First-principles data

Sn2CuAg5 (space group Immm), +2.4% equibiaxial strain in (010) | PBE | density of states N(E) averaged over approximately E_F ± 0.2 eV: 0.340 states/eV per atom | E_strained − E_unstrained: 4.920 meV atom⁻¹ | mean in-plane stress σ_∥ (positive = tensile): 1.426 GPa
ordered W0.5Mo0.5 (space group Cmmm) | r²SCAN | density of states N(E) averaged over approximately E_F ± 0.2 eV: 0.477 states/eV per atom | average Fermi velocity: 8.166 10⁵ m/s | isotropic shear modulus μ (Hill approximation): 141.9 GPa | E_VRH: 368.1 GPa | ν (Hill average): 0.297 | polycrystalline P-wave velocity: 5.769 km s⁻¹
ordered Hf0.5Zr0.5VSi2 (space group Pmmm), in the HfZrTi2Si4 lattice | PBEsol | density of states N(E) averaged over approximately E_F ± 0.2 eV: 0.678 states/eV per atom
PdPtFe2 (space group Cmmm), under 4 GPa pressure | LDA | density of states N(E) averaged over approximately E_F ± 0.2 eV: 0.659 states/eV per atom | average Fermi velocity: 4.295 10⁵ m/s | spin polarisation near the Fermi level: -41.33 % | maximum local spin moment: 2.828 μ_B
AgSb3 (space group Pm-3m) | PBE+D3 (remark: doubtful: the k-mesh, or the interpolation on it, may be too coarse) | density of states N(E) averaged over approximately E_F ± 0.2 eV: 0.576 states/eV per atom | average Fermi velocity: 7.369 10⁵ m/s
HfNbSe4 (space group P-4m2) | r²SCAN | density of states N(E) averaged over approximately E_F ± 0.2 eV: 0.819 states/eV per atom
Ni2PtPdO4 (space group C2/m), +1.2% equibiaxial strain in (100) | PBE | density of states N(E) averaged over approximately E_F ± 0.2 eV: 0.677 states/eV per atom
BiGaNi6 (space group Pmm2) | PBEsol | density of states N(E) averaged over approximately E_F ± 0.2 eV: 0.821 states/eV per atom